First-principles data

Calculations on Hf₂TaVC₄ in Cmmm, No. 65 with PET-OMat-S (machine-learned potential) yield an average volume per atom of 11.4 Å^3/atom.
With r²SCAN, we obtain for Ba2CuO3 in Immm a softest optical mode frequency at q = 0 (negative if unstable) of 89.15 cm^-1.
Calculations on RuAu₃ in Pm3̄m, No. 221 with HSE yield a softest optical mode frequency at q = 0 (negative if unstable) of 88.12 cm^-1.
With GGA-PBEsol, we obtain for RbCsI₂S₆ in Pm, No. 6 a calculated min. direct gap of 0.271 eV.